| crystal | symmetry | method | result |
|---|---|---|---|
| Ge5Si2C | P3m1 | GFN1-xTB (tight binding) | electronic density of states near the Fermi level (within about 0.2 eV) 0.160 states/eV per atom |
| Y2CoAg | P4/mmm | optB88-vdW | electronic density of states near the Fermi level (within about 0.2 eV) 0.809 states/eV per atom; average Fermi velocity 3.963 10⁵ m/s; degree of spin polarisation around E_F -3.11 %; maximum spin magnetic moment on a single atom 0.614 Bohr magnetons |